Simulation summary

CaO2 in I4/mmm was studied in RPA@r2SCAN, where its formation energy equals -2.1 eV/atom. Experimentally, CaO2 (I4/mmm) has a formation enthalpy of -157.5 kcal/mol (CaC2 type, 298 K).